With PBEsol on HSE06 geometries, we obtain for the fluorine–titanium complex (F(O)–Ti(Hf)) in hafnia (Pca21, #29) (charge -1, spin 1, on the O site with 3 Hf at a mean 2.10 Å, about C1 symmetry, nucleus: Hf with 7 O at 2.06 to 2.23 Å, 3.32 Å from the atom with the most spin) (remark: the electron may be partly the host's own) a spin density integrated over the atom's Voronoi cell of 0.025 electrons. Calculations on the reaction Ta-O + CH3OH → Ta-OCH3 + H-O of one molecule with one Ta-O bond in vitreous Ta2O5 (lowest obtained in a survey of bonds of the same type) with PBE0-D3(BJ) on r2SCAN+rVV10 geometries (remark: the same calculation in r2SCAN+rVV10 missed its lab check on reaction energies; a learned potential made the glass; the search is unsure in glasses with a metal; the attacked bond doesn't fully break) yield a ΔE_rxn (vs. free molecule + empty glass, negative = favourable) of -0.65 eV. With r2SCAN on HSE06 geometries, we obtain for Hf on Si's site next to Zr on Si's site in alpha-quartz SiO2 (P3221) (charge +1, spin 1/2, about C1 symmetry, nucleus: O with 1 Si at 1.62 Å and 1 Zr at 1.90 Å, 2.52 Å from the atom with the most spin) a ¹⁷O quadrupole coupling constant of -2.40 MHz and a spin density integrated over the atom's Voronoi cell of 0.050 electrons. With RPBE on r2SCAN geometries, we obtain for tungsten diffusing by the vacancy mechanism in titanium trialuminide (I4/mmm, #139) (W_Al + V_Al start, lowest-energy pair with W on the Ti site, rich limits from the elemental phases or spontaneous vacancy formation, competing phases ignored) (remark: the same calculation in r2SCAN missed its lab check; a lower, disordered structure isn't counted; an upper bound; diffusion in real samples may be far faster) an activation energy of diffusion with equilibrium vacancies, Ti-rich of 2.59 eV and an activation energy of diffusion with equilibrium vacancies, Al-rich of 3.11 eV. With ωB97M-V/SMD//B3LYP-D4 with no outer waters, we obtain for the aqueous conversion of [FeCl3(OH)(H2O)]⁻ (trigonal bipyramidal, sextet) to [FeCl3(OH)]⁻ (tetrahedral, sextet) (water gained or lost referenced to the liquid) (remark: not checked against measurements) a standard Gibbs energy change (ΔG°, 25 °C) of -18.2 kJ mol⁻¹. Calculations on the (101) surface of ZrAl3 (I4/mmm) (D023 structure, 15.6 Å slab, with a stepped cut in a cell of 8.00 × 9.06 Å at 77°) with r²SCAN yield a work function φ (the lower of its 2 distinct values) of 4.02 eV and a work function φ (the higher of its 2 distinct values) of 4.16 eV. Calculations on Pt on Si's site next to Te on Si's site in diamond cubic Si (Fd-3m) (net spin 0 μB at charge +2 and 1 μB at charge +1) with HISS (remark: from an extrapolated curve; such barriers missed their lab check, and real ones can be far lower) yield a classical activation energy for electron capture at charge +2, from the CC diagram of 1.44 eV. Calculations on interstitial C near the interface between nitrided SiO2 and the polar faces of 4H-SiC (0.6 Å into the amorphous SiO2 from interface 2, the C face, (000-1), of 4H-SiC against nitrided SiO2, bonded to 2 C at charge +2, bonded to 1 C + 3 Si at charge -2) with HSE (remark: one site in one model; includes a wider rearrangement of the stack; its rebonding leaves an atom further out short of a bond; the defect moves or rebonds away from this site; not converged with the cell's size; this method missed its lab check) yield a Franck–Condon level for +1 → 0 above the valence band top of 4H-SiC of 2.03 eV, a reorganisation energy released in charge state 0 after vertical charge transition from +1 of 0.67 eV, a Franck–Condon level for 0 → +1 above the valence band top of 4H-SiC of 0.67 eV, a reorganisation energy released in charge state +1 after vertical charge transition from 0 of 0.69 eV and a ΔQ (+1/0) of 2.0 amu^½ Å. With HSE, we obtain for the iron–sulfur complex (Fe(Ga)–S(N)) in gallium(III) nitride (charge +1, spin 5/2, about C3v symmetry, nucleus: N with 1 Fe at 1.93 Å and 3 Ga at 1.94 to 1.96 Å, 1.93 Å from the atom with the most spin, mean of 3 alike) a ¹⁴N isotropic hyperfine coupling constant of 4.04 MHz, a dipolar hyperfine coupling T of ¹⁴N (A∥ = A_iso + 2T) of 0.89 MHz, an e²Qq/h (¹⁴N) of -1.05 MHz, a quadrupolar asymmetry parameter η_Q of 0.33, a spin density integrated over the atom's Voronoi cell of 0.182 electrons and a PAW-sphere s spin population of the atom of 0.008 electrons. With r2SCAN+rVV10, we obtain for a surface Ge atom (bonded to 3 Si, and to C of the adsorbate; 1.9 Å below the adsorbate-free surface's top heavy atom) beside reacted GaEt3 (split into C4H10ClGa (with Cl from the slab, on Cl) and C2H5 (on Ge)) on Si0.5Ge0.5(100)-(2×1), with one Cl on each dimer atom (coverage 0.82 per nm²) (remark: one random arrangement of the alloy; other products may be lower) a shortest Ge–Si bond length of 2.41 Å, a d_max(Ge–Si) of 2.46 Å and a bond length between surface Ge and adsorbate C of 1.98 Å. With HSE, we obtain for vacant N site near the boundary between Al2SiO5 and GaN(0001) (in GaN, 0.8 Å from interface 2 (GaN (000-1), N face, against Al2SiO5), 3 Ga + 1 Si neighbours) (remark: one site in one model; one charge is only metastable; includes a wider rearrangement of the stack; this method missed its lab check) a vertical charge transition level above the GaN VBM (charge 0 → +1) of 2.74 eV, a reorganisation energy released in charge state +1 after vertical charge transition from 0 of 0.75 eV and a ΔQ (+1/0) of 3.0 amu^½ Å. Calculations on SiH3N(CH3)2 adsorbed on Si-terminated IrSi(011) (axes b < a < c) precovered with 2.5 CH2CHCH2 per nm² (slab cell with a surface area of 1.57 nm²) with optB88-vdW//rev-vdW-DF2 (remark: the same calculation in rev-vdW-DF2 missed its lab check on clean surfaces; the layer rearranges into a higher form than its reference, and a lower one may exist; it may split as it lands; a pose with a barely broken bond is lower; an adsorbed state may be short-lived) yield an adsorption energy penalty vs. the clean surface (positive = weaker binding) of 1.01 eV. Calculations on gaseous SnMeCl (name: chloro(methyl)tin) with binary-encounter-Bethe (BEB) theory on G0W0 levels//ωB97X-D3(BJ) (remark: not checked against measurements) yield a k_iz (Maxwellian, T_e = 2 eV) of 5e-16 m³/s, a k_iz (Maxwellian, T_e = 3 eV) of 3.6e-15 m³/s, a k_iz (Maxwellian, T_e = 5 eV) of 2.1e-14 m³/s and a k_iz (Maxwellian, T_e = 10 eV) of 9.5e-14 m³/s. Calculations on missing O atom with N added, near the boundary of amorphous La2O3 on amorphous HfO2 (0.5 Å deep in a-HfO2, measured from interface 1) with HISS (remark: one site in one model; shallow levels aren't counted; includes a wider rearrangement of the stack; a more oxidized form may be more stable) yield an energetically favored charge state with the Fermi level at the top of the valence band of amorphous La2O3 of 5 e and a stable charge q with the Fermi energy at the amorphous La2O3 conduction-band edge of -1 e. Calculations on wurtzite AlN co-doped with Zn (16.7% of cation sites) and Hf (16.7% of cation sites) ((0001)-oriented film at -1% epitaxial strain, biaxial, one Al32Zn8Hf8N48 special quasirandom structure, uniform switching through the hexagonal layered (h-BN-type) phase) with r²SCAN (remark: not checked against measurements) yield a switching barrier E_b of 387.0 meV per formula unit, a relative energy of the reversed state (initial state = 0, dopants not redistributed) of -8.0 meV per formula unit and a P_s along c (ΔP/2) of 126.1 μC cm⁻². With rev-vdW-DF2, we obtain for SiH3N(CH3)2 adsorbed on Si-terminated C54-TiSi2(111) precovered with 3.9 (Cp) per nm² (slab cell with a surface area of 1.82 nm²) (remark: this method missed its lab check on clean surfaces; it may split as it lands; an adsorbed state may be short-lived; the layer has a lower arrangement that the search missed; the clean surface's cell may differ in width; it binds differently on the clean surface) an adsorption energy penalty vs. the clean surface (positive = weaker binding) of 0.62 eV. With r²SCAN, we obtain for a free-standing 0.98 nm thick (100) film of Nb3Al (Pm-3n) (7 atomic layers, both faces Al/Nb-terminated, 300 K, current along the less conductive in-plane <100> axis, by projection on atomic spheres) (remark: magnetic here, unlike the bulk, perhaps spuriously; functionals differ widely on its moments) a relative contribution of atomic layer 7 from the top (aluminum and niobium) to the ballistic conductance of 22.6 %. Calculations on molybdenum on the aluminum site in sapphire (aluminum oxide) (spin state with total moment 0 μB for defect charge +3 and 1 μB for defect charge +2) with r²SCAN (remark: such values missed their lab check) yield a luminescence band width at 0 K for capture of an electron by the defect with charge +3 of 0.69 eV. With HSE, we obtain for the nitrogen–vacancy complex (N(P)–V(P)) in indium(III) phosphide (charge 0, spin 1/2, about C1 symmetry, nucleus: In with 3 P at 2.58 to 2.66 Å and 1 In at 3.24 Å, 4.24 Å from the atom with the most spin) (remark: this charge is never the stable one; the isotropic part lacks core polarization) an isotropic hyperfine coupling constant a_iso for ¹¹⁵In of 807 MHz and a ¹¹⁵In anisotropic HF coupling A_aniso (A∥ = A_iso + 2A_aniso) of 21.4 MHz. With ωB97M-V/C-PCM//B3LYP-D4, we obtain for the acid (H3O⁺) hydrolysis of the Hf–O bond of the Hf silicate cluster model Hf(OSiH3)2(OH)–OSiH3 in water (3 additional explicit water molecules, 1 M etchant, hydrolysis) (remark: this method missed its lab check; the metal has fewer neighbors than in many solids, so may react far more easily than its film; the metal may hold too few waters; ωB97M-V's barriers on metals are below measured ones; forms with a further bridge, which can be much lower, were left out) a ΔG‡(25 °C, largest rise from reactants or any earlier minimum) of 49.1 kJ mol⁻¹ and a base-10 logarithm of the per-bond Eyring rate in s⁻¹ at 25 °C and an etchant concentration of 1 mol L⁻¹ of 4.2. Calculations on the cadmium–vacancy complex (Cd(Ga)–V(P)) in gallium(III) phosphide (lowest-energy structure taken separately for each charge) with HSE (remark: not checked against measurements) yield a relaxation volume ΔV_rel of the 0 charge state of -8.9 Å3, a slope of the defect formation energy versus biaxial strain in the (001) plane (tensile positive) for charge state 0 of 56 meV/%, a lowest slope of formation energy vs. tensile strain among defect orientations, uniaxial stress along [110], charge 0 of 7 meV/% and a strain sensitivity of the defect formation energy under [110] uniaxial tensile stress, signed maximum over orientations (q = 0) of 47 meV/%. Calculations on a surface Ta atom (bonded to 5 N, and to Cl of the adsorbate; 0.7 Å below the adsorbate-free surface's top heavy atom; one of 2 alike) beside intact adsorbed TaCl5 on uncovered, distorted (100) face of TaN in its cubic phase (surface coverage 0.65 nm⁻²) with RPBE ΔSCF on r2SCAN+rVV10 geometries (remark: its lab check passed, but had no case like this; the thin slab distorts; the surface is metastable, as it has a lower form; the slab is probably too thin, so it may be 0.4 eV off) yield a Ta 4f7/2 CLS relative to the substrate component of 0.03 eV. Calculations on IrAl thermal ALD (Ir(acac)(CO)2 → Al(CH3)3 → H2) on Al/Ir-terminated IrAl(110) (doses: 10 Pa for 2 s then 100 Pa for 10 s then 100 Pa for 10 s, with 5 s purges, acac: acetylacetonate) with a mean-field microkinetic model on rev-vdW-DF2 (worse than guessing on published processes) (remark: this model missed its lab check; growth from the precursor alone may be false; the model has no sink for the precursor's carbon, so any that stays limits growth; no growth of IrAl; that may be false, as this functional puts deposition too far uphill; not yet steady) yield a net growth per cycle (GPC) of Al at 200 °C of 0.029 atoms/nm² and a net growth per cycle (GPC) of Ir at 200 °C of 0.029 atoms/nm². With HSE, we obtain for the aluminum–hydrogen complex (Al(Hf)–H(i)) in HZO (Pc, #7) (polar orthorhombic phase, Hf and Zr in alternate (001) planes, charge +1, spin 1/2, about C1 symmetry, nucleus: O with 2 Zr at 2.13 to 2.33 Å and 2 Hf at 2.17 to 2.22 Å, 2.75 Å from the atom with the most spin) (remark: a lower, rearranged state exists) a ¹⁷O Fermi contact term of -4.88 MHz, a ¹⁷O anisotropic HFCC A_aniso (A∥ = A_iso + 2A_aniso) of -3.96 MHz, a ¹⁷O quadrupole coupling constant of -1.50 MHz, a quadrupolar asymmetry parameter η_Q of 0.50, a spin density integrated over the atom's Voronoi cell of 0.020 electrons and a PAW-sphere s spin population of the atom of 0.001 electrons. With r2SCAN+rVV10, we obtain for the etch step *Pt + *OH + HBr(g) → *Pt-Br + H2O(g) (HBr turning OH into H2O; once the site has reacted with 1 HBr) on Pt(111) carrying a (2×2) overlayer of O at θ = 0.25 ML in threefold fcc hollows (1.07 nm² slab cell) (remark: its electronic state is in doubt) a ZPE contribution to the adsorption energy of the unreacted adsorbed state of 0.04 eV and a ΔZPE of reaction (separated reactants → separated products) of 0.06 eV. With r2SCAN+rVV10, we obtain for a surface N atom (bonded to 3 Ti, and to Al of the adsorbate; level with the adsorbate-free surface's top heavy atom) beside the adsorbed product of the step N-H* + AlMe3 → N-AlMe2* + CH4 on TiN(111) with a complete NH monolayer at the would-be N positions (surface coverage 1.08 nm⁻²) (remark: an idealized termination; the product may have lower forms) a shortest N–Ti bond length of 1.96 Å, a d_max(N–Ti) of 2.05 Å and a bond length between surface N and adsorbate Al of 1.91 Å. With r²SCAN, we obtain for K_i in amorphous Ru80P20 (relaxation started from the biggest holes in the network, averaged over sites) (remark: a learned potential made the glass) a q_Bader(K) at the energy minimum of 0.62 e, a QTAIM atomic volume of K at the equilibrium position of 13.6 Å3, a local moment on the K atom at its resting site of 0 μ_B and a nearest-neighbour distance from K at its equilibrium position of 2.77 Å. With r²SCAN, we obtain for Cr impurity at the Σ5 (310)[001] symmetric tilt grain boundary in face-centered cubic Cu (Cu substitutional site, 3.3 Å off the boundary plane, 1 solute/0.81 nm²) (remark: this method missed its lab check) a solute binding energy relative to a substitutional site in bulk Cu, negative if bound of 0.05 eV. Calculations on BAs (F-43m) with Ge on 3.12% of the As sites (1.1×10²¹ cm⁻³) (periodic array of neutral dopants, at the undoped r2SCAN lattice, no spin-orbit coupling) with TASK on r2SCAN geometries (remark: not checked against measurements) yield a calculated band gap of the pristine host of 1.579 eV. Calculations on Ge on Al's site in Mo3Al (Pm-3n) with optB86b-vdW on r2SCAN geometries (remark: not checked against measurements) yield a solution energy of Ge relative to bulk Ge and bulk Al of 0.22 eV. Calculations on an In atom (bonded to 6 O; 3.84 Å from the defect) at interstitial H (charge -1; as H on metal; nearest metals Zn at 1.6 Å, In at 1.9 Å, Zn at 2.2 Å, In at 3.2 Å and In at 3.2 Å) in non-crystalline In-Zn oxide of metal composition In:Zn = 1:1 with r²SCAN (remark: not checked against measurements; a learned potential made the glass; usually not the lowest form at this charge; without the cell's charged background, about 0.2 eV higher per unit of positive charge; with the core hole its sign may differ) yield an initial-state In 1s core-level binding energy shift relative to the In average in the defect-free film of -0.09 eV and an initial-state In 1s core-level shift (CLS) from the same atom's binding energy in the pristine structure of -0.15 eV. With r2SCAN on r2SCAN+rVV10 geometries, we obtain for a B atom (in BClH3N2; bonded to N and Cl, and to N of the surface) of the adsorbed product of the step N-BCl2* + N2H4 → N-BCl(NHNH2)* + HCl (earlier: BCl3 binds at N-H and loses Cl as HCl) on (0001)-oriented β-Si3N4 with surface concentrations of 6.0 × 10¹⁴ NH2/cm² and 6.0 × 10¹⁴ NH/cm² (surface coverage 0.67 nm⁻²) (remark: the product may have lower forms) a Q_Bader of B (ground state) of 2.17 e, a Bader charge on B in the core-hole state, including the charge of the hole of 1.27 e and an adsorbate's uptake of Bader electrons in response to core ionisation (overstates the charge transfer) of 0.71.